formula; space group; system; method; remark; result
ZrTi3O8; P2/m; -; LDA; without LO-TO splitting; highest optical phonon frequency at Γ 811 1/cm
TaMo5N6; C2/m; -; GGA-PBE; -; density of states within about 0.4 eV of the Fermi energy 0.410 states/eV per atom
WMoSe4; -; 2D sheet, -0.75% uniaxial strain in its plane, at right angles to a shortest lattice vector; PET-MAD-S 1.6 (machine-learned potential); without LO-TO splitting; highest optical phonon frequency at Γ 340 1/cm
CdZnW2O8; P2; at 20 GPa; GGA-PBEsol; -; computed E_g (direct) 2.883 eV